Simulation summary

When the recoil ejection of S from the surface of initially clean Cu(111) with 6.1 S atoms added per nm² (outermost S atom with 3 S-Cu bonds to the surface, 4.769 eV recoil along the outward surface normal, 0.66 nm² cell, 0 K, single trajectory) is calculated with r²SCAN molecular dynamics, the S kinetic energy perpendicular to the surface at 10.08 fs is 3.63 eV, the S kinetic energy perpendicular to the surface at 23.26 fs is 1.88 eV, the S kinetic energy perpendicular to the surface at 42.09 fs is 0.90 eV, the S kinetic energy perpendicular to the surface at 67.07 fs is 0.47 eV and the S kinetic energy perpendicular to the surface at 101.04 fs is 0.28 eV.